Relaxed structures from a DFT study of Zr(N(CH3)2)2 adsorbed on Al-terminated D023-ZrAl3(110)

They can include metastable forms and reference structures, such as a clean host or a free molecule. Learned potentials proposed many of the starting structures, and made any amorphous part.

A slab (Al66C4H12N2Zr19), relaxed in rev-vdW-DF2 with the first 48 atoms held:
103
Lattice="12.1265 0 0 -0.2084 12.1247 0 0 0 27.5" pbc="T T F"
Al 6.063 0 6
Al 0.993 1.01 6
Al 8.05 2.021 6
Al 2.979 3.031 6
Al 10.036 4.042 6
Al 4.966 5.052 6
Al -0.104 6.062 6
Al 6.952 7.073 6
Al 1.882 8.083 6
Al 8.938 9.094 6
Al 3.869 10.104 6
Al 10.925 11.114 6
Al 3.529 0.505 7.417
Zr 10.662 1.439 7.417
Zr 5.437 2.602 7.417
Al 0.444 3.537 7.417
Al 7.502 4.546 7.417
Zr 2.508 5.481 7.417
Zr 9.41 6.644 7.417
Al 4.416 7.579 7.417
Al 11.474 8.588 7.417
Zr 6.481 9.523 7.417
Zr 1.256 10.685 7.417
Al 8.389 11.62 7.417
Al 6.063 0 8.834
Al 0.993 1.01 8.834
Al 8.05 2.021 8.834
Al 2.979 3.031 8.834
Al 10.036 4.042 8.834
Al 4.966 5.052 8.834
Al -0.104 6.062 8.834
Al 6.952 7.073 8.834
Al 1.882 8.083 8.834
Al 8.938 9.094 8.834
Al 3.869 10.104 8.834
Al 10.925 11.114 8.834
Zr 3.451 0.581 10.25
Al 10.584 1.516 10.25
Al 5.515 2.525 10.25
Zr 0.522 3.46 10.25
Zr 7.423 4.623 10.25
Al 2.43 5.558 10.25
Al 9.488 6.567 10.25
Zr 4.495 7.502 10.25
Zr 11.396 8.665 10.25
Al 6.403 9.599 10.25
Al 1.334 10.608 10.25
Zr 8.467 11.543 10.25
Al 8.049 2.027 11.563
Al 10.04 4.042 11.588
Al -0.102 6.06 11.586
Al 1.877 8.076 11.573
Al 3.863 10.082 11.622
Al 5.867 12.12 11.634
Al 0.994 1.019 11.699
Al 2.982 3.028 11.71
Al 4.985 5.064 11.715
Al 6.938 7.066 11.722
Al 8.949 9.112 11.727
Al 10.919 11.1 11.721
Zr 5.469 2.593 13.048
Zr 9.423 6.635 13.045
Zr 6.465 9.535 13.05
Al 3.544 0.515 13.063
Zr 10.678 1.437 13.072
Zr 2.513 5.465 13.06
Zr 1.27 10.686 13.065
Al 7.438 4.624 13.418
Al 4.46 7.539 13.393
Al 11.416 8.644 13.404
Al 8.435 11.563 13.421
Al 0.549 3.434 13.455
Al 8.09 2.052 14.188
Al 10.053 4.047 14.235
Al -0.102 6.047 14.237
Al 1.874 8.064 14.217
Al 3.847 10.114 14.305
Al 6.119 0.021 14.453
Al 4.975 5.086 14.538
Al 6.934 7.08 14.537
Al 8.944 9.098 14.536
Al 10.881 11.079 14.531
Al 3.053 3.012 14.594
Al 0.905 0.949 14.692
Zr 3.503 0.463 15.783
N 5.669 0.205 16.419
H 5.82 2.327 16.549
N 1.484 0.822 16.637
H 5.584 10.227 16.708
H 1.038 2.864 16.916
H 1.888 10.909 16.853
C 6.112 1.43 17.114
H 7.215 1.448 17.227
H 0.185 11.162 17.165
C 5.837 11.158 17.234
C 1.173 11.647 17.306
H 6.927 11.155 17.43
C 0.934 1.911 17.456
H 11.988 1.746 17.67
H 5.679 1.489 18.132
H 5.322 11.165 18.215
H 1.469 1.997 18.419
H 1.385 11.732 18.386

A slab (Al66C4H12N2Zr19), relaxed in rev-vdW-DF2 with the first 48 atoms held:
103
Lattice="12.1265 0 0 -0.2084 12.1247 0 0 0 27.5" pbc="T T F"
Al 6.063 0 6
Al 0.993 1.01 6
Al 8.05 2.021 6
Al 2.979 3.031 6
Al 10.036 4.042 6
Al 4.966 5.052 6
Al -0.104 6.062 6
Al 6.952 7.073 6
Al 1.882 8.083 6
Al 8.938 9.094 6
Al 3.869 10.104 6
Al 10.925 11.114 6
Al 3.529 0.505 7.417
Zr 10.662 1.439 7.417
Zr 5.437 2.602 7.417
Al 0.444 3.537 7.417
Al 7.502 4.546 7.417
Zr 2.508 5.481 7.417
Zr 9.41 6.644 7.417
Al 4.416 7.579 7.417
Al 11.474 8.588 7.417
Zr 6.481 9.523 7.417
Zr 1.256 10.685 7.417
Al 8.389 11.62 7.417
Al 6.063 0 8.834
Al 0.993 1.01 8.834
Al 8.05 2.021 8.834
Al 2.979 3.031 8.834
Al 10.036 4.042 8.834
Al 4.966 5.052 8.834
Al -0.104 6.062 8.834
Al 6.952 7.073 8.834
Al 1.882 8.083 8.834
Al 8.938 9.094 8.834
Al 3.869 10.104 8.834
Al 10.925 11.114 8.834
Zr 3.451 0.581 10.25
Al 10.584 1.516 10.25
Al 5.515 2.525 10.25
Zr 0.522 3.46 10.25
Zr 7.423 4.623 10.25
Al 2.43 5.558 10.25
Al 9.488 6.567 10.25
Zr 4.495 7.502 10.25
Zr 11.396 8.665 10.25
Al 6.403 9.599 10.25
Al 1.334 10.608 10.25
Zr 8.467 11.543 10.25
Al 8.046 2.01 11.573
Al 10.028 4.034 11.63
Al -0.103 6.058 11.617
Al 1.878 8.09 11.559
Al 3.874 10.107 11.584
Al 5.852 12.118 11.585
Al 1.004 1.029 11.726
Al 2.952 3.017 11.723
Al 4.96 5.052 11.692
Al 6.929 7.062 11.704
Al 8.964 9.125 11.745
Al 10.919 11.112 11.709
Zr 5.439 2.581 13.045
Zr 2.487 5.506 13.045
Zr 9.418 6.63 13.012
Zr 1.269 10.687 13.045
Zr 10.646 1.442 13.053
Zr 6.485 9.516 13.057
Al 11.447 8.622 13.326
Al 3.458 0.575 13.418
Al 0.462 3.523 13.4
Al 7.417 4.619 13.372
Al 4.506 7.504 13.43
Al 8.461 11.539 13.405
Al 8.033 1.999 14.222
Al 1.937 8.113 14.185
Al 3.884 10.108 14.234
Al 5.859 12.107 14.235
Al 10.005 3.974 14.357
Al -0.037 6.109 14.425
Al 2.94 3.03 14.545
Al 4.916 5.025 14.471
Al 10.924 11.084 14.53
Al 0.99 1.041 14.551
Al 8.967 9.08 14.601
Al 6.947 7.088 14.654
Zr 9.534 6.371 15.897
N 11.709 6.299 16.412
H 11.713 8.433 16.487
H 8.151 4.724 16.643
N 7.452 6.764 16.586
H 11.964 4.213 16.744
H 6.427 4.88 16.847
C 0.014 7.571 17.024
H 1.118 7.673 16.999
C 7.368 5.402 17.112
H 7.046 8.767 17.093
C 0.126 5.172 17.198
H 1.231 5.219 17.23
C 6.909 7.762 17.518
H 5.829 7.604 17.692
H 11.827 7.622 18.084
H 11.88 5.199 18.239
H 7.51 5.375 18.206
H 7.426 7.716 18.494

A slab (Al66C4H12N2Zr19), relaxed in rev-vdW-DF2 with the first 48 atoms held:
103
Lattice="12.1265 0 0 -0.2084 12.1247 0 0 0 27.5" pbc="T T F"
Al 6.063 0 6
Al 0.993 1.01 6
Al 8.05 2.021 6
Al 2.979 3.031 6
Al 10.036 4.042 6
Al 4.966 5.052 6
Al -0.104 6.062 6
Al 6.952 7.073 6
Al 1.882 8.083 6
Al 8.938 9.094 6
Al 3.869 10.104 6
Al 10.925 11.114 6
Al 3.529 0.505 7.417
Zr 10.662 1.439 7.417
Zr 5.437 2.602 7.417
Al 0.444 3.537 7.417
Al 7.502 4.546 7.417
Zr 2.508 5.481 7.417
Zr 9.41 6.644 7.417
Al 4.416 7.579 7.417
Al 11.474 8.588 7.417
Zr 6.481 9.523 7.417
Zr 1.256 10.685 7.417
Al 8.389 11.62 7.417
Al 6.063 0 8.834
Al 0.993 1.01 8.834
Al 8.05 2.021 8.834
Al 2.979 3.031 8.834
Al 10.036 4.042 8.834
Al 4.966 5.052 8.834
Al -0.104 6.062 8.834
Al 6.952 7.073 8.834
Al 1.882 8.083 8.834
Al 8.938 9.094 8.834
Al 3.869 10.104 8.834
Al 10.925 11.114 8.834
Zr 3.451 0.581 10.25
Al 10.584 1.516 10.25
Al 5.515 2.525 10.25
Zr 0.522 3.46 10.25
Zr 7.423 4.623 10.25
Al 2.43 5.558 10.25
Al 9.488 6.567 10.25
Zr 4.495 7.502 10.25
Zr 11.396 8.665 10.25
Al 6.403 9.599 10.25
Al 1.334 10.608 10.25
Zr 8.467 11.543 10.25
Al 8.051 2.019 11.587
Al 10.037 4.04 11.575
Al 1.886 8.08 11.593
Al 3.867 10.104 11.582
Al 5.856 12.122 11.589
Al 1.011 1.021 11.717
Al 2.964 3.018 11.725
Al 4.98 5.063 11.723
Al 12.02 6.053 11.654
Al 6.943 7.057 11.719
Al 8.936 9.098 11.695
Al 10.923 11.112 11.717
Zr 5.447 2.584 13.047
Zr 2.507 5.485 13.047
Zr 10.665 1.434 13.057
Zr 9.419 6.638 13.06
Al 11.425 8.624 13.097
Zr 6.493 9.519 13.07
Zr 1.277 10.665 13.056
Al 3.464 0.564 13.425
Al 0.486 3.51 13.401
Al 7.444 4.594 13.401
Al 4.484 7.508 13.405
Al 8.497 11.517 13.454
Al 8.05 2.001 14.236
Al 10.032 4.026 14.222
Al 1.904 8.084 14.246
Al 3.895 10.102 14.226
Al 5.868 12.121 14.238
Al -0.104 6.099 14.376
Al 0.998 1.052 14.537
Al 2.961 3.023 14.539
Al 4.979 5.048 14.532
Al 6.917 7.032 14.522
Al 10.992 11.127 14.606
Al 8.864 9.053 14.689
Zr 11.51 8.602 15.903
N 9.399 8.93 16.6
H 10.049 6.903 16.787
H 8.992 10.973 16.919
H 1.531 11.065 16.999
H 8.354 7.123 17.142
C 9.333 7.629 17.264
N 0.823 9.115 17.269
H 2.793 9.875 17.431
C 8.904 10.016 17.455
C 1.74 10.178 17.611
H 0.38 7.076 17.697
H 7.841 9.86 17.719
H 2.084 7.508 17.908
C 1.055 7.896 18.037
H 9.572 7.713 18.338
H 9.493 10.087 18.387
H 1.651 10.451 18.681
H 0.865 8.05 19.117

A slab (Al66C4H12N2Zr19), relaxed in rev-vdW-DF2 with the first 48 atoms held:
103
Lattice="12.1265 0 0 -0.2084 12.1247 0 0 0 27.5" pbc="T T F"
Al 6.063 0 6
Al 0.993 1.01 6
Al 8.05 2.021 6
Al 2.979 3.031 6
Al 10.036 4.042 6
Al 4.966 5.052 6
Al -0.104 6.062 6
Al 6.952 7.073 6
Al 1.882 8.083 6
Al 8.938 9.094 6
Al 3.869 10.104 6
Al 10.925 11.114 6
Al 3.529 0.505 7.417
Zr 10.662 1.439 7.417
Zr 5.437 2.602 7.417
Al 0.444 3.537 7.417
Al 7.502 4.546 7.417
Zr 2.508 5.481 7.417
Zr 9.41 6.644 7.417
Al 4.416 7.579 7.417
Al 11.474 8.588 7.417
Zr 6.481 9.523 7.417
Zr 1.256 10.685 7.417
Al 8.389 11.62 7.417
Al 6.063 0 8.834
Al 0.993 1.01 8.834
Al 8.05 2.021 8.834
Al 2.979 3.031 8.834
Al 10.036 4.042 8.834
Al 4.966 5.052 8.834
Al -0.104 6.062 8.834
Al 6.952 7.073 8.834
Al 1.882 8.083 8.834
Al 8.938 9.094 8.834
Al 3.869 10.104 8.834
Al 10.925 11.114 8.834
Zr 3.451 0.581 10.25
Al 10.584 1.516 10.25
Al 5.515 2.525 10.25
Zr 0.522 3.46 10.25
Zr 7.423 4.623 10.25
Al 2.43 5.558 10.25
Al 9.488 6.567 10.25
Zr 4.495 7.502 10.25
Zr 11.396 8.665 10.25
Al 6.403 9.599 10.25
Al 1.334 10.608 10.25
Zr 8.467 11.543 10.25
Al 8.047 2.021 11.586
Al 10.036 4.04 11.589
Al -0.104 6.061 11.587
Al 1.881 8.082 11.575
Al 5.859 12.122 11.588
Al 0.992 1.018 11.699
Al 2.98 3.032 11.711
Al 4.986 5.064 11.72
Al 6.938 7.06 11.724
Al 8.953 9.107 11.724
Al 3.866 10.091 11.651
Al 10.919 11.099 11.723
Zr 9.421 6.628 13.047
Zr 6.479 9.527 13.045
Al 3.498 0.532 13.072
Zr 10.668 1.438 13.071
Zr 5.458 2.582 13.062
Zr 2.51 5.478 13.056
Zr 1.273 10.688 13.074
Al 0.547 3.437 13.45
Al 7.437 4.609 13.421
Al 4.462 7.547 13.399
Al 11.418 8.641 13.404
Al 8.452 11.552 13.407
Al 6.082 0.002 14.243
Al 8.072 2.023 14.233
Al 10.048 4.042 14.239
Al -0.104 6.047 14.237
Al 1.881 8.069 14.221
Al 3.875 10.13 14.369
Al 4.972 5.091 14.545
Al 6.934 7.066 14.539
Al 8.951 9.092 14.534
Al 10.885 11.077 14.528
Al 3.043 3.052 14.584
Al 0.896 0.963 14.695
Zr 3.561 0.507 15.864
N 1.469 0.867 16.603
H 1.919 10.966 16.808
H 1.051 2.909 16.911
H 0.216 11.185 17.144
N 5.088 0.387 17.231
H 5.949 10.71 17.223
C 1.195 11.691 17.272
C 0.959 1.954 17.449
H 4.228 2.324 17.423
H 7.162 0.044 17.491
H 5.986 2.285 17.634
H 12.021 1.797 17.701
C 5.974 11.694 17.71
C 5.062 1.71 17.843
H 1.429 11.779 18.346
H 1.531 2.028 18.392
H 5.914 11.551 18.806
H 4.91 1.656 18.938

A slab (Al66C4H12N2Zr19), relaxed in rev-vdW-DF2 with the first 48 atoms held:
103
Lattice="12.1265 0 0 -0.2084 12.1247 0 0 0 27.5" pbc="T T F"
Al 6.063 0 6
Al 0.993 1.01 6
Al 8.05 2.021 6
Al 2.979 3.031 6
Al 10.036 4.042 6
Al 4.966 5.052 6
Al -0.104 6.062 6
Al 6.952 7.073 6
Al 1.882 8.083 6
Al 8.938 9.094 6
Al 3.869 10.104 6
Al 10.925 11.114 6
Al 3.529 0.505 7.417
Zr 10.662 1.439 7.417
Zr 5.437 2.602 7.417
Al 0.444 3.537 7.417
Al 7.502 4.546 7.417
Zr 2.508 5.481 7.417
Zr 9.41 6.644 7.417
Al 4.416 7.579 7.417
Al 11.474 8.588 7.417
Zr 6.481 9.523 7.417
Zr 1.256 10.685 7.417
Al 8.389 11.62 7.417
Al 6.063 0 8.834
Al 0.993 1.01 8.834
Al 8.05 2.021 8.834
Al 2.979 3.031 8.834
Al 10.036 4.042 8.834
Al 4.966 5.052 8.834
Al -0.104 6.062 8.834
Al 6.952 7.073 8.834
Al 1.882 8.083 8.834
Al 8.938 9.094 8.834
Al 3.869 10.104 8.834
Al 10.925 11.114 8.834
Zr 3.451 0.581 10.25
Al 10.584 1.516 10.25
Al 5.515 2.525 10.25
Zr 0.522 3.46 10.25
Zr 7.423 4.623 10.25
Al 2.43 5.558 10.25
Al 9.488 6.567 10.25
Zr 4.495 7.502 10.25
Zr 11.396 8.665 10.25
Al 6.403 9.599 10.25
Al 1.334 10.608 10.25
Zr 8.467 11.543 10.25
Al 8.042 2.013 11.631
Al 10.032 4.043 11.617
Al -0.097 6.058 11.557
Al 1.885 8.089 11.584
Al 3.862 10.101 11.585
Al 5.844 12.121 11.573
Al 1.024 1.036 11.745
Al 2.977 3.025 11.709
Al 4.985 5.063 11.726
Al 6.939 7.045 11.723
Al 8.939 9.088 11.693
Al 10.915 11.091 11.704
Zr 10.649 1.448 13.012
Zr 2.51 5.495 13.045
Zr 9.435 6.622 13.045
Zr 6.46 9.525 13.045
Zr 5.44 2.586 13.053
Zr 1.25 10.689 13.057
Al 0.48 3.511 13.324
Al 3.447 0.575 13.405
Al 7.489 4.563 13.403
Al 4.488 7.509 13.419
Al 11.398 8.676 13.43
Al 8.464 11.538 13.372
Al -0.074 6.118 14.183
Al 1.887 8.099 14.234
Al 3.851 10.108 14.235
Al 5.834 12.108 14.222
Al 7.983 1.99 14.36
Al 10.085 4.109 14.426
Al 2.95 3.029 14.53
Al 6.952 7.033 14.545
Al 8.912 9.044 14.471
Al 0.98 1.039 14.601
Al 4.997 5.05 14.551
Al 10.94 11.109 14.653
Zr 10.387 1.558 15.898
N 10.301 3.732 16.412
H 0.309 3.788 16.46
H 8.765 0.153 16.64
N 10.607 11.608 16.585
H 8.214 3.938 16.771
H 8.737 10.556 16.844
C 11.57 4.19 17.011
H 11.644 5.297 16.991
H 0.489 11.236 17.093
C 9.246 11.504 17.11
C 9.172 4.25 17.211
H 9.194 5.357 17.24
C 11.613 11.082 17.518
H 11.473 9.999 17.691
H 11.643 3.872 18.068
H 9.216 11.646 18.204
H 9.222 3.882 18.253
H 11.558 11.597 18.494
